Calculated properties

| crystal | symmetry | method | result |
|---|---|---|---|
| InPtV6 | Pm-3, #200 | r²SCAN | log moment slope with log volume 5.52; hydrostatic bulk modulus 151 GPa |
| Ga2S3 (gallium sesquisulfide) | Cm, #8 | r2SCAN+rVV10 | nearest neighbours (Ga–S) 2.18 Å |
| C9H20O4S2 | P-1, #2 | r²SCAN | r2SCAN gap without the coupling 6.23 eV |
| Nb3RuV8 | R3m, #160 | r²SCAN | plasma frequency 3.46 eV; rms Fermi velocity 3.48 ×10⁵ m/s; resistivity times mean free path 15.5 ×10⁻¹⁶ Ω m² |
| K4V2O7 (tetrapotassium divanadate) | C2/m, #12 | r²SCAN | field gradient Vzz (V) 4.03 ×10²¹ V/m²; field gradient's asymmetry (V) 0.31; quadrupole coupling size (V) 5.06 MHz; highest NQR line (V) 1.07 MHz |
| LiPrSn | P63mc, #186 | r²SCAN | resistivity times mean free path along worst axis 90.6 ×10⁻¹⁶ Ω m² |
| La4Ag2Au5 | P2/m | r²SCAN | reflectance (450 nm) 44 %; reflectance (550 nm) 55 %; reflectance (633 nm) 61 %; reflectance (650 nm) 62 % |
| Ga4W | Im-3m, #229 | r²SCAN | electrons per atom (filled shells, W 5d) 5.4; band centre from the Fermi level (filled shells, W 5d) -1.87 eV; electrons per atom (filled shells, Ga 4s) 1.1; band centre from the Fermi level (filled shells, Ga 4s) -5.66 eV; electrons per atom (filled shells, Ga 4p) 1.8; band centre from the Fermi level (filled shells, Ga 4p) -2.76 eV |
| CuMgO6Pt2 | Cmmm, #65 | r2SCAN+U | energy of formation -1.24 eV per atom |
| Se2SnSr | Pmc21, #26 | r2SCAN+rVV10 | elastic constant (C44) 12.2 GPa; elastic constant (C55) 26.6 GPa; elastic constant (C66) 42.8 GPa |
| CsAgCdO2 | Cmme | r²SCAN | nearest neighbours (Ag–O) 2.08 Å; nearest neighbours (Cd–O) 2.24 Å; nearest neighbours (Cs–O) 3.02 Å |
| Rb2HgTeS | P21/m | r2SCAN+rVV10 | energy above hull 25 meV/atom; cohesive energy 2.53 eV/atom; density 4.67 g/cm³; formation energy with spin-orbit coupling -0.941 eV/atom |
| AlMg3Y4 | R-3m, #166 | r²SCAN | states at the Fermi level per eV per atom of its element (Y 4d) 1.33; states at the Fermi level per eV per atom of its element (Al 3p) 0.33 |
| AmCs4O6 | R-3c, #167 | r²SCAN | hole mass (in the ab plane) 12 m_e; hole mass (along c) 1.2 m_e |
| Bi2CaIn | P4/mmm, #123 | r2SCAN+rVV10 | shear modulus 14.0 GPa; Young's modulus 37.3 GPa; Poisson ratio 0.33; density 7.96 g/cm³; hydrostatic bulk modulus 35.7 GPa; universal anisotropy index 1.8 |
| C13H9F4I2NOS | P21, #4 | r2SCAN+rVV10 | electrons per atom (filled shells, C 2p) 2.7; band centre from the valence band top (filled shells, C 2p) -4.99 eV; electrons per atom (filled shells, H 1s) 0.6; band centre from the valence band top (filled shells, H 1s) -5.60 eV; electrons per atom (filled shells, O 2p) 4.8; band centre from the valence band top (filled shells, O 2p) -3.12 eV |
| BiP6Y5 | C2/m, #12 | r²SCAN | energy of formation -1.50 eV per atom |
| AlRuY4 | C2/c, #15 | r²SCAN | energy of formation -0.30 eV per atom |
| CCoLa | P21/c, #14 | r²SCAN | elastic constant (C11) 137 GPa; elastic constant (C12) 100 GPa; elastic constant (C13) 105 GPa; elastic constant (C22) 202 GPa; elastic constant (C23) 103 GPa; elastic constant (C33) 225 GPa |
| AgF5Te | C2/c, #15 | r²SCAN | energy above hull 174 meV/atom; cohesive energy 3.15 eV/atom; density 4.39 g/cm³; formation energy with spin-orbit coupling -1.775 eV/atom |
| Ge2Na2Se6Zn | I4/mcm, #140 | r2SCAN+rVV10 | nearest neighbours (Ge–Se) 2.34 Å; nearest neighbours (Zn–Se) 2.48 Å; nearest neighbours (Na–Se) 3.00 Å |
| AsO6PtSr | P312, #149 | r²SCAN | net moment 0.11 μB per atom |
| CaPtZnGe2 | I-4m2 | r²SCAN | interband ε2 (3 eV) 17; interband ε2 (5 eV) 7.2 |
| TaTe4Ti | C2/m, #12 | r2SCAN+rVV10 | electrons per atom (filled shells, Ti 3d) 2.9; band centre from the Fermi level (filled shells, Ti 3d) -2.34 eV; electrons per atom (filled shells, Ta 5d) 4.0; band centre from the Fermi level (filled shells, Ta 5d) -2.97 eV; electrons per atom (filled shells, Te 5s) 1.8; band centre from the Fermi level (filled shells, Te 5s) -11.54 eV |